Computed values

When Si on C's site next to interstitial O in 4H-SiC [P63mc] is calculated with r²SCAN, the pairing energy ((Si_C-O_i)²⁺ from Si_C⁺ + O_i⁺, positive if bound) is 2.48 eV, the pairing energy ((Si_C-O_i)⁰ from Si_C⁰ + O_i⁰, positive if bound) is 0.71 eV and the pairing energy ((Si_C-O_i)²⁻ from Si_C⁰ + O_i²⁻, positive if bound) is 0.07 eV.
We ran r²SCAN on a substitutionally disordered alloy of Zn0.625Mg0.375GeAs2 [#122] and found that its mixing energy is 7.1 meV atom⁻¹, its alloy interaction parameter is 0.122 eV per shared site, its volumetric mass density is 4.85 g/cm³ and its relative excess volume V^E/V_Vegard is 0.0 %.
We ran r²SCAN on a neutral Se vacancy in RbCu4Se3 [P4/mmm] (site 1b at 0 0 0.5, Se-rich) and found that its E_f is 1.59 eV.
We ran r2SCAN+rVV10 with HSE06 band edges on a missing Zr atom in 1T-zirconium disulphide (growth conditions giving the lowest defect formation energy) and found that its energy of formation for net charge -2 with the electron chemical potential at the VBM is 5.41 eV, its energy of formation for net charge -3 with the electron chemical potential at the VBM is 6.89 eV and its energy of formation for net charge -4 with the electron chemical potential at the VBM is 7.77 eV.